Calculated properties

With r²SCAN, we obtain for trigonal Fe2Os (P-3m1, trigonal) a density of 13.21 g/cm³, an energy above competing phases of 86 meV/atom, a cohesive energy of 5.73 eV/atom and a states at Fermi level of 0.52 per eV per atom. With PBE, we obtain for pyrite-type CdS2 (Pa-3, cubic) a density of 4.47 g/cm³, an energy above competing phases of 99 meV/atom and a cohesive energy of 2.63 eV/atom. Calculations on cubic Na2PbBr4 (Fd-3m, cubic) with r2SCAN+rVV10 yield a density of 4.09 g/cm³, an energy above competing phases of 93 meV/atom and a cohesive energy of 3.00 eV/atom. With r²SCAN, we obtain for cubic HfPd3 (Pm-3m, cubic) a density of 13.10 g/cm³, a cohesive energy of 5.53 eV/atom and a states at Fermi level of 0.128 per eV per atom. Calculations on monoclinic Li3MnH5 (Cm, monoclinic) with r²SCAN yield a density of 1.60 g/cm³, an energy above competing phases of 50 meV/atom and a cohesive energy of 2.46 eV/atom. Calculations on orthorhombic Fe2Sn3Sb (Fmm2, orthorhombic) with PBE yield a density of 8.40 g/cm³, an energy above competing phases of 58 meV/atom, a cohesive energy of 3.62 eV/atom and a states at Fermi level of 0.55 per eV per atom. With PBEsol, we obtain for cubic PtCuBe2 (Fm-3m, cubic) a density of 10.99 g/cm³ and a states at Fermi level of 0.30 per eV per atom. With r²SCAN, we obtain for TaVC2 (R-3m) a density of 10.52 g/cm³.